DFT results

Task: estimate the RPA@PBEsol//r²SCAN+rVV10 result for HF on the bare platinum (111) surface (undissociated, 0.94 molecules/nm²) (remark: not checked against measurements).
Answer: adsorbate binding energy Eb (more negative = stronger binding) -0.04 eV

Task: estimate the r²SCAN+rVV10 result for wurtzite GaN alloyed with Lu at 4.17% of the cation sites (cell and ions relaxed to zero stress, single Ga₄₆Lu₂N₄₈ SQS cell).
Answer: volume per cation site 23.00 Å³, c/a ratio 1.624 and mean wurtzite u value 0.3774

Q: What does r²SCAN+rVV10 give for wurtzite AlN with Zn on 8.33% of the cation sites and Si on 8.33% of the cation sites ((0001) film at +2% biaxial strain, one quasi-random Al40Zn4Si4N48 cell, lowest unconstrained path found for polarization reversal in 48 formula units)?
A: The cell volume per cation at the saddle point is 21.62 Å³, the lattice parameter ratio c/a of the transition-state structure is 1.578 and the calculated band gap Eg (at the transition state) is 3.4 eV.

Task: estimate the r2SCAN result for a Hf vacancy neighboring a H interstitial defect in monoclinic hafnia (charge -1, atom: O with 1 O at 1.48 Å and 2 Hf at 2.14 to 2.15 Å, 2.1 Å from the defect).
Answer: ground-state Bader charge of O -0.73 e and change in O Bader charge relative to the perfect crystal 0.56 e